## cubic In1 Ir3 in Pm-3m
DFT-PBEsol results
remark: doubtful
average Fermi velocity: 3.280 10⁵ m/s

## BaSr2Cu in P4mm
DFT-HSE06 results
remark: doubtful
average Fermi velocity: 2.716 10⁵ m/s

## tetragonal Ag1 Cd2 Zn1 in P4mm, at the lattice parameters of Au<sub>2</sub>AgZn
WC results
remark: doubtful
average Fermi velocity: 11.88 10⁵ m/s

## tetragonal Au1 Ru1 Sc1 Zr1 in P4mm
DFT-r2SCAN results
remark: doubtful
average Fermi velocity: 4.201 10⁵ m/s

## rhombohedral S2 Ta1 in R-3m, +6.75% shear, axes [11-20] and [1-100]
HSE06+D3(BJ) results
average Fermi velocity: 6.871 10⁵ m/s
E<sub>strain</sub>: 20.42 meV per atom
shear stress: 4.957 GPa

## tetragonal ordered MgIn<sub>0.5</sub>Ga<sub>0.5</sub> in P4/mmm
DFT-HSE06 results
remark: doubtful
average Fermi velocity: 10.57 10⁵ m/s

## InGaAs2 in Pmm2
TASK results
remark: doubtful
average Fermi velocity: 11.86 10⁵ m/s

## cubic Li3 Te1 in Pm-3m
optB86b-vdW results
remark: doubtful
average Fermi velocity: 7.491 10⁵ m/s